PBEsol gives ReW$_2$Ta$_2$ in I4mm (remark: without LO-TO splitting) a highest Γ-point phonon frequency of 212 cm-1.

WC predicts that YAl$_3$ in Pm-3m (with the lattice vectors of Mg$_3$Y) (remark: without LO-TO splitting) has a highest Γ-point phonon frequency of 177 cm-1.

r²SCAN gives CaMg5P4 in P-3m1 (remark: without LO-TO splitting) a highest Γ-point phonon frequency of 357 cm-1.

PBEsol predicts that cesium hexachloroantimonate in R-3 ((0001) biaxial strain, ε$_∥$ = +2.4%, ε$_⊥$ = 0) (remark: without LO-TO splitting) has a highest Γ-point phonon frequency of 318 cm-1.